First-principles data

* 2×1-reconstructed clean Si(001), reaction PH3(g) → PH2* + H* (dissociative adsorption) at the two atoms of one dimer (bare Si and bare Si), 2.36 nm² cell: transition-state theory on RPBE//r2SCAN+rVV10 (remark: r2SCAN+rVV10 missed its lab check on barriers) log10 of the gas-surface reaction rate in s⁻¹ per free site at a reactant gas pressure of 1 Torr and 600 °C 2.3, log10 of the gas-surface reaction rate in s⁻¹ per free site at a reactant gas pressure of 1 Torr and 800 °C 2.4, log10 of the gas-surface reaction rate in s⁻¹ per free site at a reactant gas pressure of 1 Torr and 1000 °C 2.5, log₁₀ of the first-order rate constant for reaction from the adsorbed state, in s⁻¹, at 400 °C 8.1, log₁₀ of the first-order rate constant for reaction from the adsorbed state, in s⁻¹, at 600 °C 9.1, log₁₀ of the first-order rate constant for reaction from the adsorbed state, in s⁻¹, at 800 °C 9.7